Calculated properties

Within DFT-PBE, CrSeF (space group I4/m) is found to have a volume of 18 Å^3/atom. Within DFT-r2SCAN, YbMgGe (space group P6̄2m) is found to have a volume of 22 Å^3/atom. RbBe₂CN₃ (space group Cmcm) was studied in r2SCAN+rVV10, where its volume equals 14 Å^3/atom. Li₂MgCr₂O₅ (space group C2) was studied in r2SCAN+U, where its volume equals 9 Å^3/atom.